DFT results

Q: What does PBEsol on r2SCAN+rVV10 geometries give for a perovskite cell of 8 BaTiO3 units with co-substitution of 1 Ba by La and 1 Ti by Ga (unstressed R3m structure, one quasi-random configuration, a ≤ b ≤ c in pseudocubic notation) (remark: not checked against measurements)?
A: The average oxygen Born charge along a is -3.03 e, the average Z*_bb(O) is -3.03 e and the site-averaged BEC of O along c is -3.03 e.